r2SCAN+U gives Zn₄CoO₅ (P3m1) a net magnetic moment of 0.0 μB per atom.
r2SCAN meta-GGA gives LiBa₄Sb₃O₁₂ (Im3̄m) an elastic constant (C11) of 208 GPa, an elastic constant (C12) of 73.8 GPa and an elastic constant (C44) of 88.8 GPa.